Calculated properties

bilayer of MoSiGeN4 (N-Ge-N-Mo-N-Si-N from the bottom) on WSi2N4 with its upper layer shifted 7/12 of the cell's long diagonal from AbBcBbA AcCbCcA stacking, sites lettered from the bottom, anions in capitals, strained to a common lattice, AbBcBbA BaAcAaB is at 1/3
functional: r2SCAN+rVV10
remark: not checked against measurements
energy relative to AbBcBbA BaAcAaB stacking: 40.37 meV per unit cell
interlayer spacing between the facing atomic planes: 3.048 Å
electrostatic potential step (vacuum above minus below): 561.6 mV